bare monoclinic ZrO2(-111), reaction SiH(NMe2)3 → SiH(NMe2)2* + NMe2* (dissociative adsorption), 1.33 nm² cell / r2SCAN+rVV10 / length of the new Si-O bond in the product: 1.63 Å / length of the new N-Zr bond in the product: 2.13 Å
Ni diffusion along the (11-24)[1-100] symmetric tilt grain boundary in hcp Ru / DFT (PBEsol) (remark: the same calculation in r2SCAN missed its lab check) / activation energy including any defect formation (along [1-100]): 2.58 eV / activation energy including any defect formation (along [22-4-3]): 2.25 eV / activation energy in the easiest direction minus the bulk's: -2.86 eV / activation energy in the easiest direction minus the bulk's, plus the segregation energy: -3.28 eV